Calculated properties

compound; symmetry; case; functional; remark; result
Hf2ZrSnSe8; P3m1; shear strain of +1.2% between the [11-20] and [0001] directions; optB88-vdW; -; "strain energy Es 0.112 meV/atom; stress in shear 0.111 GPa"
Mg3HgO4; Pmm2; -; PET-OMat-S (machine-learned potential); -; mean atomic volume 13.1 A^3/atom
Al3P2As; I-4m2; -; LDA; doubtful; electron effective mass 0.32 m0
Hf4CuN2S; P-6m2; -; PET-OMat-S (machine-learned potential); without LO-TO splitting; highest Γ-point phonon frequency 514 cm^-1
SnZr3STe7; P3m1; -3.6% equibiaxial strain in (0001); MS2; -; near-Fermi-level density of states (DOS, window half-width ≈ 0.4 eV) 0.368 states/eV per atom
RbK2Ag3Sb2; R-3m; -; rev-vdW-DF2; -; electron effective mass 0.25 m0
PdAlO2; R-3m; -; mBEEF; -; mean atomic volume 10.3 A^3/atom
Pb2CaBiBr2Cl; P4/mmm; -; r2SCAN; -; mean atomic volume 35.2 A^3/atom
Pd2Mg3; P-3m1; -; SG4; -; ΔHf -0.47 eV per atom
GaAl3As3Sb; Cm; -1% equibiaxial strain in (100); WC; -; "strain energy Es 2.290 meV/atom; average in-plane stress (tensile positive) -1.513 GPa"
RbTlS2; P-6m2; -; PET-OMat-S (machine-learned potential); -; "Hill-averaged shear modulus GH 5.71 GPa; Hill Young's modulus EH 15.32 GPa; C11 30.93 GPa; C12 25.37 GPa; C13 5.45 GPa; C33 21.47 GPa"
ScAg3As2O8; C2/m; at 4 GPa; r2SCAN; -; mean atomic volume 12.9 A^3/atom
Y4Al3GaO12; P-1; -; r2SCAN; without LO-TO splitting; highest Γ-point phonon frequency 724 cm^-1
CaZnGe; P4/nmm; -; HSE06; -; mean atomic volume 21.4 A^3/atom
Ba2Rh2Si3Ge3; C2; -1.5% uniaxial strain along [001]; HSE06; -; mean atomic volume 19.9 A^3/atom
Mg3HgTe4; Pm; -; GW (G0W0 from PBEsol); -; theoretical band gap Eg 1.90 eV
CaReF6; R-3; -; PBEsol; doubtful: this method may have relaxed the cell to another structure than the given one; ΔHf -2.75 eV per atom
Zr3V3SiAs2; P-62m; -; AM05; -; net spin moment 0.36 μ_B/atom
Fr2MoOI5; I4mm; -3% axial strain in the [110] direction; PBEsol; not the ground state; "largest local magnetic moment (spin contribution) 0.414 μB; strain energy Es 1.102 meV/atom; uniaxial stress (+ tensile, − compressive) -0.283 GPa"
rocksalt magnesium selenide; -; -1.5% axial strain in the [111] direction; PBEsol; -; "strain energy Es 1.548 meV/atom; uniaxial stress (+ tensile, − compressive) -1.592 GPa"
IrPTe; Pmn21; -; PBEsol; doubtful; static dielectric constant ε0 23.5
Nb2Ni3Co; R-3m; -; PBEsol; -; "near-Fermi-level density of states (DOS, window half-width ≈ 0.2 eV) 1.548 states/eV per atom; Hill-averaged shear modulus GH 105.7 GPa; Hill Young's modulus EH 276.6 GPa; C11 382.4 GPa; C12 186.8 GPa; C13 154.9 GPa"
Cs2TiF4Cl2; C2/m; -1.6% equibiaxial strain in (001); PBEsol; doubtful; "unit-cell edge length c 7.229 Å; lattice strain Δd/d0 of the (001) planes 1.690 %"
CoNi3Al2; P2/m; -; optB88-vdW; -; "near-Fermi-level density of states (DOS, window half-width ≈ 0.2 eV) 0.815 states/eV per atom; degree of spin polarisation around EF -32.88 %; largest local magnetic moment (spin contribution) 1.229 μB"
CuV2O6; P-1; -; PBEsol; -; mean atomic volume 12.7 A^3/atom
IrZnIn2; P63/mmc; -; PBEsol; -; mean atomic volume 18.1 A^3/atom
Sb4O2S2TeSe; Cm; -; rVV10; -; mean atomic volume 24.9 A^3/atom
diamond (carbon); -; -1.5% axial strain in the [110] direction; AIREBO (force field); -; "strain energy Es 5.465 meV/atom; uniaxial stress (+ tensile, − compressive) -21.00 GPa"
CoMn2Ni; P4/mmm; on the lattice of CoPt2Ni; HSE06; -; net spin moment 2.67 μ_B/atom
L12 Pt3Ag; Pm-3m; +1.6% equibiaxial strain in (001); PBEsol; -; "near-Fermi-level density of states (DOS, window half-width ≈ 0.2 eV) 0.916 states/eV per atom; average vF 4.242 10⁵ m/s; strain energy Es 4.689 meV/atom; average in-plane stress (tensile positive) 2.916 GPa"
PbCl2; P21/m; -; vdW-DF2; -; lowest zone-center optical phonon frequency (negative if imaginary) 38.78 cm^-1
YInAl2N4; I-4; +4.5% equibiaxial strain in (001); LDA; -; theoretical Eg (direct) 1.742 eV